According to rVV10, a tin dopant on an indium site in InPd<sub>2</sub>Np<sub>2</sub> (P4/mbm) (1-in-6 replacement) (remark: not the ground state; doubtful: the cells may be in different spin or electronic states, so their differences needn't come from the stated change) has an average DOS within approximately ±0.4 eV of the Fermi level of 1.803 states/eV per atom, a near-E<sub>F</sub> spin polarization of 65.90 % and a M<sub>tot</sub> per cell of 46.37 μB. According to DFT (PBEsol), Ti<sub>2</sub>TaO<sub>6</sub> (001) (P4<sub>2</sub>/mnm) (17.9-Å-thick slab) has an E<sub>surf</sub> of 1.19 J/m2. According to r²SCAN+SOC, WNb<sub>3</sub>C<sub>4</sub> (11-20) (R-3m) (4.7-Å-thick slab) has an electron work function of 4.16 eV. At the DFT (PBEsol) level, NdCeMg<sub>4</sub>Si<sub>4</sub> (I4/mmm) (remark: doubtful) shows a formation energy referenced to the P4/mmm phases of Mg<sub>2</sub>CeSi<sub>2</sub> and Mg<sub>2</sub>NdSi<sub>2</sub> of -0.386 meV/atom. According to PBEsol+D3(BJ), the (100) surface of Mg2C3 (Pnnm) (10.5 Å film) has an EA of 3.45 eV. According to DFT (PBEsol), InLaOSe<sub>2</sub> (100) (P4/nmm) (8.2-Å-thick slab) has an E<sub>surf</sub> of 0.50 J/m2. According to vdW-DF3-opt1, a (110) film of ZnTi<sub>2</sub>Zr<sub>3</sub> (thickness: approx. 9 Å) has an electron work function of 4.08 eV. According to MACE-MPA-0 (machine-learned potential), a hafnium dopant on a cobalt site in L12 Pt<sub>3</sub>Co (1-in-8 replacement) has a substitution energy E<sub>sub</sub> of -3.70 eV. At the PBEsol+D3(BJ) level, CaBi2S4 (R-3m) shows a m<sub>h</sub>* (harmonic average over directions) of 2.156 m_0. According to mBEEF, Ca3InNSb2 (Immm) has an average DOS within approximately ±0.4 eV of the Fermi level of 0.143 states/eV per atom. According to MACE-MPA-0 (machine-learned potential), Pb2Zr3O8 (C2/m) has a G<sub>VRH</sub> of 27.59 GPa, an E<sub>Hill</sub> of 73.96 GPa, a highest Γ-point phonon frequency of the simulation cell of 593.6 1/cm, a Poisson's ratio from the Hill-averaged bulk and shear moduli of 0.340, a polycrystalline P-wave velocity of 4.244 km/s and a v<sub>t</sub> (polycrystal) of 2.088 km/s. At the DFT (PBEsol) level, In<sub>5</sub>ZnRh<sub>2</sub> (P4<sub>2</sub>/m) shows a formation energy from the elements of -0.32 eV atom⁻¹.